With LAK on r2SCAN geometries, we obtain for an O atom (bonded to 3 In and 1 Zn; 3.98 Å from the defect) at an O vacancy (charge +2; the missing O was bonded to 4 In; nearest metals In at 2.1 Å, In at 2.2 Å, In at 2.5 Å, In at 2.7 Å and In at 3.0 Å) in amorphous In-Ga-Zn oxide (In:Ga:Zn = 10:1:1) (remark: such values missed their lab check; a learned potential made the glass; includes a lasting rearrangement of the glass) a ¹⁷O NMR quadrupolar coupling parameter C_Q of 1.92 MHz.
Calculations on an O atom (bonded to 2 In and 1 Ga; 3.39 Å from the defect) at an O vacancy (charge +2; the missing O was bonded to 2 In and 2 Zn; nearest metals In at 2.3 Å, In at 2.5 Å, Zn at 2.5 Å, Zn at 2.7 Å and Zn at 2.8 Å) in amorphous In-Ga-Zn-O (In:Ga:Zn = 5:1:3) with LAK on r2SCAN geometries (remark: such values missed their lab check; a learned potential made the glass; includes a lasting rearrangement of the glass) yield a ¹⁷O NMR quadrupolar coupling parameter C_Q of 3.74 MHz.
With HSE06 on r2SCAN geometries, we obtain for an O atom (bonded to 4 In; 3.35 Å from the defect) at interstitial H (charge +1; as a hydroxyl; nearest metals Ga at 2.5 Å, In at 2.5 Å, In at 2.6 Å, In at 2.6 Å and In at 3.1 Å) in indium gallium oxide (amorphous, 3 In per 1 Ga) (remark: such values missed their lab check; a learned potential made the glass) a ¹⁷O NMR quadrupolar coupling parameter C_Q of 3.52 MHz.
Calculations on an O atom (bonded to 3 In and 1 Zn; 3.63 Å from the defect) at an O vacancy (charge 0; the missing O was bonded to 3 In and 1 Zn; nearest metals In at 1.7 Å, In at 2.2 Å, Zn at 2.3 Å, In at 2.7 Å and Zn at 3.4 Å) in amorphous In-Zn oxide (In:Zn = 2:1) with HSE06 on r2SCAN geometries (remark: such values missed their lab check; a learned potential made the glass; it may ionize in a larger cell) yield a ¹⁷O NMR quadrupolar coupling parameter C_Q of 3.90 MHz.
Calculations on an O atom (bonded to 2 Ga and 1 Zn; 3.38 Å from the defect) at an O vacancy (charge +2; the missing O was bonded to 1 Ga and 2 Zn; nearest metals Zn at 2.5 Å, Zn at 2.5 Å, Ga at 2.8 Å, Ga at 3.1 Å and Ga at 3.4 Å) in gallium zinc oxide (amorphous, 1 Ga per 1 Zn) with LAK on r2SCAN geometries (remark: such values missed their lab check; a learned potential made the glass; includes a lasting rearrangement of the glass) yield a ¹⁷O NMR quadrupolar coupling parameter C_Q of 4.25 MHz.
With LAK on r2SCAN geometries, we obtain for an O atom (neighbours Ga at 1.84 Å (which has 3 O), Zn at 1.94 Å (4 O), Ga at 2.17 Å (5 O), In at 2.28 Å (5 O); 2.93 Å from the defect) at interstitial H (charge -1; as H on metal; nearest metals Ga at 1.6 Å, Zn at 1.8 Å, Ga at 3.1 Å, In at 3.2 Å and Ga at 3.3 Å) in amorphous In-Ga-Zn-O (In:Ga:Zn = 1:3:2) (remark: such values missed their lab check; a learned potential made the glass; usually not the lowest form at this charge) a ¹⁷O NMR quadrupolar coupling parameter C_Q of -1.94 MHz and an EFG asymmetry parameter η of 0.84.
Calculations on an O atom (bonded to 1 In and 3 Zn; 3.48 Å from the defect) at interstitial H (charge +1; as a hydroxyl; nearest metals Zn at 2.2 Å, Zn at 2.4 Å, Zn at 2.4 Å, Zn at 2.5 Å and Zn at 3.2 Å) in amorphous In-Ga-Zn-O (In:Ga:Zn = 2:1:3) with DFT-r2SCAN (remark: such values missed their lab check; a learned potential made the glass; includes a lasting rearrangement of the glass) yield a ¹⁷O NMR quadrupolar coupling parameter C_Q of -3.25 MHz and an EFG asymmetry parameter η of 0.83.
With DFT-r2SCAN, we obtain for an O atom (bonded to 2 In and 1 Zn; to 3 In and 1 Zn without the defect; 3.40 Å from the defect) at interstitial H (charge +1; as a hydroxyl; nearest metals In at 2.6 Å, In at 2.6 Å, In at 2.6 Å, Zn at 2.7 Å and Zn at 3.0 Å) in amorphous InGaZnO4 quenched at 3 K/ps (remark: such values missed their lab check; a learned potential made the glass; the sign means little, as η is near 1) a ¹⁷O NMR quadrupolar coupling parameter C_Q of -2.95 MHz and an EFG asymmetry parameter η of 0.99.
Calculations on an O atom (bonded to 3 Ga; 3.23 Å from the defect) at an O vacancy (charge +2; the missing O was bonded to 2 Ga and 1 Zn; nearest metals Ga at 1.8 Å, Zn at 2.4 Å, Ga at 2.5 Å, Ga at 3.2 Å and Ga at 3.5 Å) in gallium zinc oxide (amorphous, 5 Ga per 1 Zn) with HSE06 on r2SCAN geometries (remark: such values missed their lab check; a learned potential made the glass) yield a ¹⁷O NMR quadrupolar coupling parameter C_Q of 4.23 MHz.
With HSE06 on r2SCAN geometries, we obtain for an O atom (neighbours Ga at 1.81 Å (which has 4 O), Zn at 1.95 Å (4 O), Zn at 1.95 Å (4 O); 3.18 Å from the defect) at an O vacancy holding one H (charge +1; as H on metal; the missing O was bonded to 1 Ga and 3 Zn; nearest metals Zn at 1.7 Å, Zn at 2.1 Å, Zn at 2.2 Å, Ga at 3.0 Å and Zn at 3.4 Å) in gallium zinc oxide (amorphous, 1 Ga per 5 Zn) (remark: such values missed their lab check; a learned potential made the glass; the sign means little, as η is near 1) a ¹⁷O NMR quadrupolar coupling parameter C_Q of -5.59 MHz and an EFG asymmetry parameter η of 0.99.
Calculations on an O atom (bonded to 3 Ga at 1.82 to 1.92 Å) in gallium zinc oxide (amorphous, 2 Ga per 1 Zn) (defect-free, quenched sample 3) with r2SCAN with semicore states (remark: such values missed their lab check; a learned potential made the glass) yield a ¹⁷O NMR quadrupolar coupling parameter C_Q of 5.65 MHz.
With HSE06 on r2SCAN geometries, we obtain for an O atom (bonded to 1 Ga and 3 Zn; to 1 Ga and 2 Zn without the defect; 2.90 Å from the defect) at an O vacancy (charge +2; the missing O was bonded to 1 Ga and 3 Zn; nearest metals Zn at 2.0 Å, Zn at 2.5 Å, Zn at 2.8 Å, Zn at 2.8 Å and Ga at 3.0 Å) in amorphous In-Ga-Zn-O (In:Ga:Zn = 1:3:6) (remark: such values missed their lab check; a learned potential made the glass; includes a lasting rearrangement of the glass) a ¹⁷O NMR quadrupolar coupling parameter C_Q of -2.75 MHz.
Calculations on an O atom (bonded to 3 Ga at 1.85 to 2.09 Å) (the lower in coupling of 2 such) in amorphous In-Ga-Zn-O (In:Ga:Zn = 1:4:1) (defect-free, quenched sample 8) with r2SCAN with semicore states (remark: such values missed their lab check; a learned potential made the glass) yield a ¹⁷O NMR quadrupolar coupling parameter C_Q of 3.91 MHz.
Calculations on an O atom (bonded to 1 In and 2 Ga; 3.15 Å from the defect) at an O vacancy holding one H (charge -1; as H on metal; the missing O was bonded to 2 In and 2 Ga; nearest metals In at 1.9 Å, Ga at 1.9 Å, Ga at 2.1 Å, In at 2.6 Å and Ga at 3.5 Å) in indium gallium oxide (amorphous, 2 In per 1 Ga) with LAK on r2SCAN geometries (remark: such values missed their lab check; a learned potential made the glass; metals trap two of the electrons, and in HSE06 such forms are almost never as stable as charge +1) yield a ¹⁷O NMR quadrupolar coupling parameter C_Q of 3.36 MHz.
Calculations on an O atom (neighbours Ga at 1.88 Å (which has 4 O), Ga at 1.93 Å (4 O), In at 2.13 Å (6 O); 1.45 Å from the defect) at an O vacancy (charge +2; the missing O was bonded to 1 In and 2 Ga; nearest metals Ga at 1.7 Å, In at 2.3 Å, Ga at 2.9 Å, Ga at 3.0 Å and In at 3.5 Å) in amorphous In-Ga-Zn-O (In:Ga:Zn = 3:2:1) with HSE06 on r2SCAN geometries (remark: such values missed their lab check; a learned potential made the glass) yield a ¹⁷O NMR quadrupolar coupling parameter C_Q of 6.59 MHz and an EFG asymmetry parameter η of 0.51.
Calculations on an O atom (bonded to 1 Ga and 3 Zn; 3.80 Å from the defect) at interstitial H (charge -1; as a hydroxyl; nearest metals Zn at 2.3 Å, Zn at 2.4 Å, Zn at 2.4 Å, Zn at 2.7 Å and Ga at 2.9 Å) in gallium zinc oxide (amorphous, 1 Ga per 2 Zn) with HSE06 on r2SCAN geometries (remark: such values missed their lab check; a learned potential made the glass; it may ionize in a larger cell; metals trap two of the electrons, and in HSE06 such forms are almost never as stable as charge +1; includes a lasting rearrangement of the glass) yield a ¹⁷O NMR quadrupolar coupling parameter C_Q of 5.67 MHz.